DFT-r2SCAN run on (010)-oriented monoclinic lanthanum niobate surface (P2/c), 5.7 Å slab finished: surface energy = 1.06 J/m²
DFT-PBEsol run on orthorhombic BaPdS₂ (Cmcm) finished: formation energy = -1.29 eV per atom
r2SCAN+rVV10 run on rhombohedral SrLaTeSe (R3m) finished: density of states within about 0.2 eV of the Fermi level = 0.462 states/eV per atom, mean Fermi velocity = 5.042 10⁵ m/s
DFT-r2SCAN run on orthorhombic Ir₂Ni₅Ga (Fmmm) finished: lattice constant a = 5.175 Å, lattice constant b = 7.127 Å, lattice constant c = 10.27 Å